Computed values

Q: What does rev-vdW-DF2 give for a (11-20) film of BaPdAs (about 9 Å thick, with Pt for the outermost Pd)?
A: The density of states within about 0.2 eV of the Fermi energy is 0.806 states/eV per atom.

Task: estimate the r²SCAN result for the (11-20) surface of W2Al (P-3m1) (d_slab = 8.9 Å).
Answer: density of states within about 0.2 eV of the Fermi energy 0.675 states/eV per atom

Q: What does LDA give for the (110) surface of AuAg4 (I4/mmm) (d_slab = 4.1 Å)?
A: The density of states within about 0.2 eV of the Fermi energy is 0.353 states/eV per atom.

Q: What does WC give for GaGe2Bi (I-42d)?
A: The density of states within about 0.2 eV of the Fermi energy is 0.111 states/eV per atom.

Q: What does MS0 give for the (110) surface of TaPt (Pmma) (d_slab = 9.5 Å)?
A: The density of states within about 0.2 eV of the Fermi energy is 0.923 states/eV per atom.

Task: estimate the EV93 result for the (001) surface of Fe2Co3Pt4 (C2/m) (d_slab = 15.0 Å).
Answer: density of states within about 0.2 eV of the Fermi energy 0.865 states/eV per atom, degree of spin polarisation around EF -59.76 % and largest local spin magnetic moment μ_spin 3.001 μ_B

Q: What does N12 give for a (001) surface slab of LaPd4Sn6 (with a thickness of about 10 Å, orientation given in the ordered crystal's own axes) (remark: doubtful)?
A: The density of states within about 0.2 eV of the Fermi energy is 0.435 states/eV per atom.

Q: What does HSE give for the (10-10) surface of CaVGe3 (P63/mmc) (15.9 Å film)?
A: The density of states within about 0.2 eV of the Fermi energy is 0.214 states/eV per atom.

Task: estimate the GGA-PBEsol result for the (100) surface of Rh2Si (Pnma) (8.0 Å film).
Answer: density of states within about 0.2 eV of the Fermi energy 0.735 states/eV per atom

Task: estimate the BEEF-vdW result for the (110) surface of Nb2WMo (Fm-3m) (d_slab = 6.8 Å).
Answer: density of states within about 0.2 eV of the Fermi energy 1.131 states/eV per atom

Q: What does HSE give for Sc3TiIr4 (P4/mmm)?
A: The density of states within about 0.2 eV of the Fermi energy is 0.289 states/eV per atom.

Q: What does HSE give for the (11-20) surface of La2Ni2GeSi (P-6m2) (6.1 Å film)?
A: The density of states within about 0.2 eV of the Fermi energy is 0.730 states/eV per atom.

Q: What does r2SCAN+rVV10 give for Fe2PdAl2B2 (Cmmm)?
A: The density of states within about 0.2 eV of the Fermi energy is 0.312 states/eV per atom, the degree of spin polarisation around EF is 1.09 % and the largest local spin magnetic moment μ_spin is 1.629 μ_B.

Task: estimate the HISS result for the (110) surface of Y3PdCu2 (P4/mmm) (d_slab = 7.3 Å).
Answer: density of states within about 0.2 eV of the Fermi energy 0.661 states/eV per atom

Task: estimate the GGA-PBEsol result for the (001) surface of Au5Sn4 (I4/m) (d_slab = 4.1 Å).
Answer: density of states within about 0.2 eV of the Fermi energy 0.468 states/eV per atom

Q: What does r²SCAN give for the (100) surface of LaPt2ZnSi (P4/nmm) (d_slab = 6.3 Å)?
A: The density of states within about 0.2 eV of the Fermi energy is 0.458 states/eV per atom.